Computed values

compound & symmetry & theory & result \\
\hline
orthorhombic Rb$_5$NpF$_9$ & Cmc2$_1$ & r²SCAN+U & mean net atomic charge of Rb from Bader analysis 0.90 e; mean net atomic charge of Np from Bader analysis 2.82 e; mean net atomic charge of F from Bader analysis -0.81 e \\
triclinic Y$_4$Cu$_7$O$_{16}$ & P$\bar{1}$ & r2SCAN & shortest Cu–O distance 1.79 Å; shortest Y–O distance 2.21 Å \\
tetragonal Sr$_2$CuAu$_3$Al$_4$ & P$\bar{4}$m2 & r2SCAN & optical dielectric constant (real part, 633 nm) -10; imaginary permittivity ε″ at 633 nm 15 \\
monoclinic Ti$_6$PdAl$_3$ & P2$_1$/m & r2SCAN & mean net atomic charge of Ti from Bader analysis 0.66 e; mean net atomic charge of Pd from Bader analysis -1.66 e; mean net atomic charge of Al from Bader analysis -0.76 e \\
monoclinic Ca$_2$CrSbO$_6$ & P2$_1$/m & r²SCAN+U & formation energy -2.61 eV per atom \\
tetragonal Fe$_4$CoB$_2$P & I4/mcm & r2SCAN & bulk elastic modulus 193 GPa \\
ZnMnTeO6 & P-31c & r²SCAN+U shifted to the HSE06 gap & RI at 589 nm (polarization ⊥ c) 2.31; index of refraction along c at a wavelength of 589 nm 2.12 \\
CuSe₃SrTm & Cmcm, No. 63 & r2SCAN & electron density-of-states effective mass 0.66 m0; CB effective density of states at 300 K 1.3e+19 per cm³; spacing of the two lowest CBs 0.40 eV; m$_h$ 0.80 m0; density-of-states mass m$_d$* for holes 0.97 m0; effective density of states in the valence band at 300 K 2.4e+19 per cm³ \\